{"compound": "In6Ga2Te3Se5", "space_group": "P3m1", "system": "neutral In vacancy (site 3 of 6), 48-atom cell", "method": "rVV10", "remark": "doubtful: the moment doesn't fit the electron count, so bands are partly filled on this k-mesh", "total spin magnetic moment of the cell [μB]": 0.514, "maximum site-projected spin moment [μB]": 0.038}
{"compound": "Ru2Pt2NiAl5", "space_group": "No. 123", "system": "(1 1 0) facet, film thickness 8.6 Å", "method": "PBEsol", "surface formation energy [J m⁻²]": 1.85}
{"compound": "TiSn3S8", "space_group": "No. 10", "system": "atomically thin sheet, 1L", "method": "r2SCAN", "harmonic mean of the directional hole effective masses [m₀]": 0.334}
{"compound": "HfSe3", "space_group": "No. 11", "system": "Ru_Hf center, 1 in every 8 substituted", "method": "PBEsol", "remark": "doubtful: it includes the strain energy of another functional's geometry", "ΔE_sub [eV]": 4.53}
{"compound": "TaVO5", "space_group": "No. 62", "system": "Hf_V center, 1 in every 4 substituted", "method": "PBEsol", "remark": "doubtful", "total spin magnetic moment of the cell [μB]": 0.075, "maximum site-projected spin moment [μB]": 0.047}
{"compound": "Ti3V", "system": "(110) film, about 11 Å thick, with Hf for the outermost Ti", "method": "r2SCAN", "remark": "doubtful: the average over energy may be far from the value at the Fermi level itself, and can even change the other way", "N(E) within ~0.2 eV of E_F [states/eV per atom]": 1.177}
{"compound": "LuIrSn", "space_group": "No. 189", "system": "(10-10) facet, film thickness 12.9 Å", "method": "PET-OMAD-S (machine-learned potential)", "surface formation energy [J m⁻²]": 1.56}
{"compound": "corundum-type Ga2O3", "system": "Ni_Ga center, 1 in every 28 substituted", "lab value": "undoped Ga2O3 (α, corundum, R-3c): band gap 5.1 eV", "method": "LDA", "calculated widest DOS gap near the Fermi level E_F [eV]": 0.774, "calculated ε(lowest unoccupied) − ε(highest occupied) [eV]": 0.000}
{"compound": "SrCaBi6", "space_group": "No. 123", "system": "Ge_Bi center (next to 8 Bi and 4 Sr), 1 in every 24 substituted", "method": "MACE-MPA-0 (machine-learned potential)", "ΔE_sub [eV]": 0.49}
{"compound": "SnS2", "space_group": "I-42d", "system": "(110) surface, 6.1 Å film", "lab value": "SnS2 (P-3m1): electron affinity 4.24 eV", "method": "HSE06", "electron affinity [eV]": 5.03}
{"compound": "SrIrNiSb2", "system": "slab model of the (100) surface, thickness: approx. 11 Å, indexing: ordered cell, substitution: Ru for outermost Ir", "method": "PBEsol", "WF [eV]": 3.89}
{"compound": "RuO2", "space_group": "No. 205", "system": "Hf_Ru center, 1 in every 8 substituted", "method": "r2SCAN", "N(E) within ~0.4 eV of E_F [states/eV per atom]": 0.556}
{"compound": "ScInAl", "space_group": "No. 187", "system": "(11-20) facet, film thickness 9.3 Å", "method": "LDA", "remark": "doubtful: it includes the strain energy of another functional's geometry", "surface formation energy [J m⁻²]": 1.15}
{"compound": "Zr4CoPt", "space_group": "No. 124", "system": "(1 0 1) facet, film thickness 8.3 Å", "method": "r2SCAN", "N(E) within ~0.2 eV of E_F [states/eV per atom]": 1.024}
{"compound": "PbFCl-type HoSF", "system": "(1 0 0) facet, film thickness 3.7 Å", "method": "HSE06", "calculated E_gap [eV]": 4.09}
{"compound": "SnSiO3", "space_group": "No. 148", "system": "neutral Li_i center, relative to the pure elements, supercell of 30 atoms", "method": "PBEsol", "formation energy [eV]": 0.23}